DFT results

Formula, Space group, System, Method, Remark, Result
BaNi2SbSn, P4/nmm, "(100)-oriented surface, d_slab = 6.8 Å", DFT-r2SCAN, -, work function 3.41 eV
Ra2PdO3, Immm, "(001) surface, 13.5 Å film", DFT-r2SCAN, -, average nearest-neighbor distance 2.295 Å; film thickness measured between the outermost atomic centers 10.87 Å; minimum atomic pair distance r_min 2.043 Å
O18PbTi17, R3m, -, r2SCAN+SOC, -, density of states within about 0.4 eV of the Fermi energy 0.209 states/eV per atom
Ti2Pt3Cu3, R32, "(10-10) surface, 4.0 Å film", HSE12s, doubtful: it includes the strain energy of another functional's geometry, γ_surf 1.72 J/m2
GaInO2, R-3m, "(10-10)-oriented surface, d_slab = 5.2 Å", DFT-r2SCAN, -, γ_surf 1.33 J/m2
BiC3Ti4, P63/mmc, -, DFT-PBEsol, -, compression modulus 172 GPa
CoTeI, -, "neutral Co vacancy in a sheet, 36-atom cell", HISS, "doubtful: the cells may be in different spin or electronic states, so their differences needn't come from the stated change", IP 5.56 eV
AlIn2N3, P3m1, "neutral Al monovacancy (VAl) (site 2 of 2), 36-atom supercell, elemental reference states", DFT-PBEsol, -, E_f 8.06 eV
Br5Fr2NbSe, I4mm, "(100)-oriented surface, d_slab = 11.3 Å", DFT-HSE06, -, γ_surf 0.07 J/m2
La2CuSi, R3m, "(11-20) surface, 8.4 Å film", HISS, -, work function 3.01 eV
Al4PtRu, R-3m, -, PET-OMAD-S (machine-learned potential), without LO-TO splitting, highest optical phonon frequency at Γ 308 cm^-1
VMoRu, P4/nmm, -, DFT-PBEsol, without LO-TO splitting, highest optical phonon frequency at Γ 293 cm^-1
Y2ScAlN4, I-4, -, DFT-PBEsol, -, formation energy -1.50 eV per atom
Ge2LaLi, Pnma, "neutral Ge monovacancy (VGe) (4-fold site), 32-atom supercell, elemental reference states", DFT-HSE06, doubtful: it includes the strain energy of another functional's geometry, E_f 1.78 eV
Ga3In5Se8, Pm, "I incorporated on the Se sublattice (ISe) (site 8 of 8), substitution level 1/16", SOGGA11, doubtful: it includes the strain energy of another functional's geometry, ΔE_sub 1.57 eV
IrRh2Ta3, P4/mmm, -, DFT-PBEsol, without LO-TO splitting, highest optical phonon frequency at Γ 195 cm^-1
CaLa2Zn, Immm, -, DFT-HSE06, -, theoretical band gap E_g 0.00 eV
CaHf4S8, R-3m, "Zr incorporated on the Hf sublattice (ZrHf) (site 1 of 2), substitution level 1/8", DFT-r2SCAN, -, ΔE_sub -0.19 eV
Ni5Si, P-62m, "(10-10)-oriented surface, d_slab = 11.0 Å", DFT-r2SCAN, -, work function 4.58 eV
AuCo2Sn, Pmmm, biaxially strained by +1% in the (100) plane (tetragonal {110}), DFT-PBEsol, -, density of states within about 0.4 eV of the Fermi energy 1.058 states/eV per atom; spin polarisation in the vicinity of the Fermi level -46.53 %; maximum site-projected spin moment 0.673 μ_B
MgSe4Zn3, P-43m, "P incorporated on the Se sublattice (PSe), substitution level 1/16", DFT-PBEsol, -, ΔE_sub 2.15 eV
Sr2Ru2As2N, C2/m, "Sb substituting for As, 1 in 8", DFT (LDA), -, density of states within about 0.4 eV of the Fermi energy 0.512 states/eV per atom
Sc3In2Se6, C2/m, -, r2SCAN+SOC, -, density of states within about 0.4 eV of the Fermi energy 0.251 states/eV per atom
Mo4Ti, R-3m, -, DFT-r2SCAN, -, mean atomic volume 15.6 Å³/atom